hexagonal Re4FeAlB2 in P-6m2, No. 187; r²SCAN; modulus of elasticity in shear: 84 GPa; elastic modulus: 226 GPa
hexagonal Cr3VS8 in P63/mmc, No. 194; r²SCAN; modulus of elasticity in shear: 22 GPa; elastic modulus: 54 GPa
monoclinic Cu3MnO4 in C2/m, No. 12; r2SCAN+U; modulus of elasticity in shear: 44 GPa; elastic modulus: 119 GPa
monoclinic Ni3Bi2S2 in C2/m, No. 12; r²SCAN; modulus of elasticity in shear: 19 GPa; elastic modulus: 53 GPa
bonattite (CuSO4·3H2O); r²SCAN; modulus of elasticity in shear: 20 GPa; elastic modulus: 52 GPa
orthorhombic Be4MnO5 in Pmn21, No. 31; r2SCAN+U; modulus of elasticity in shear: 114 GPa; elastic modulus: 286 GPa
NiAs-type BaO; r²SCAN; modulus of elasticity in shear: 30 GPa; elastic modulus: 79 GPa [experimental value: BaO (Fm-3m): shear modulus 36.7 GPa]
orthorhombic K2BaTe2 in Cmc21, No. 36; r2SCAN+rVV10; modulus of elasticity in shear: 14 GPa; elastic modulus: 34 GPa